Calculated properties

Crystal & Space group & System & Method & Remark & Result \\
\hline
tetragonal LaNiGe3 & I4mm & antimony substituting for germanium (5-fold site), 1 in 15 & optB86b-vdW & - & density of states within about 0.4 eV of the Fermi energy 0.314 states/eV per atom \\
monoclinic Cd3Hg2Se2Te3(010) surface & Cm & 4.5 Å film & SCAN+rVV10 & doubtful: it includes the strain energy of another functional's geometry & surface energy γ 0.25 J m⁻² \\
cubic TaRhCuGa & F-43m & neutral gallium vacancy, 32-atom cell, from the pure elements & DFT-HSE06 & doubtful: it includes the strain energy of another functional's geometry & formation energy E_f 3.04 eV \\
rhombohedral Ta6Ru7 & R-3m & neutral ruthenium vacancy (6-fold site), 52-atom cell & DFT-HSE06 & - & density of states within about 0.4 eV of the Fermi energy 0.849 states/eV per atom \\
rhombohedral BiNiF6 & R-3 & germanium substituting for bismuth, 1 in 4 & DFT-PBEsol & - & density of states within about 0.4 eV of the Fermi energy 0.244 states/eV per atom; near-EF spin polarization 38.31 %; largest local magnetic moment (spin contribution) 1.098 μ_B \\
rhombohedral SrRh2Zn(10-10) surface & R-3m & 7.6 Å film & vdW-DF2 & - & work function 3.46 eV \\
monoclinic ordered HfS0.2Se1.8 & Cm & - & rev-vdW-DF2 & doubtful & electron band mass 0.44 m_e \\
hexagonal WRh3 & P6_3/mmc & - & GAM & - & density of states within about 0.2 eV of the Fermi energy 0.785 states/eV per atom \\
YPtPdIn & - & (110) thin film, about 12 Å thick & HISS & - & computed band gap 0.00 eV \\
tetragonal AgGaAl5 & P4/mmm & neutral silver vacancy, 28-atom cell & DFT-PBEsol & - & density of states within about 0.4 eV of the Fermi energy 0.419 states/eV per atom \\
tetragonal V2CuAl & P4/mmm & neutral aluminum antisite on the copper site, 32-atom cell, from the pure elements & vdW-DF2 & doubtful: it includes the strain energy of another functional's geometry & formation energy E_f -0.40 eV \\
BaCaIrGa & R3m & (11-20) surface, 8.6 Å film & DFT-r2SCAN & - & density of states within about 0.2 eV of the Fermi energy 0.606 states/eV per atom \\
tetragonal Nb6WZn & I4/mmm & - & r2SCAN+SOC & - & density of states within about 0.4 eV of the Fermi energy 0.958 states/eV per atom \\
monoclinic Ba3Sc2Bi4 & C2/m & - & HISS & - & computed band gap 0.70 eV \\
rhombohedral MgMn2SnO6 & R3 & fluorine substituting for oxygen (site 1 of 2), 1 in 24 & DFT-PBEsol & - & total magnetic moment per cell 33 μ_B; largest local magnetic moment (spin contribution) 3.881 μ_B \\
tetragonal LaIrSn3(100) surface & I4mm & 4.8 Å film & optPBE-vdW & doubtful: it includes the strain energy of another functional's geometry & surface energy γ 0.75 J m⁻² \\